DFT results

crystal & system & theory & calculated electronic band gap [eV] \\
\hline
hexagonal barium bromide & +1.5% uniaxial strain along [1-100] & HSE & 4.95 \\